Computed values

hydroxylated α-cristobalite SiO<sub>2</sub>(101) (single silanols, 4.9 OH/nm²), band of the antisymmetric Mo-Cl stretch of Cl bonded to Mo (one mode per cell) at the reacting site after the step O-MoCl4* + N2H4 → O-MoCl3(NHNH2)* + HCl (earlier: MoCl5 binds at O-H and loses Cl as HCl), 1.6 nm² per periodic cell | r2SCAN+rVV10 (remark: such values missed their lab check in r2SCAN+rVV10; the product may have lower forms) | ν̃_harm: 421 1/cm